DFT results

crystal, system, theory, mean interatomic distance of bonded Al–O pairs linking added atoms and substrate [Å]
Al-terminated L12 Al3Sc(100) with one adsorbed O atom per cell, 134 Å² surface cell, r2SCAN meta-GGA, 1.88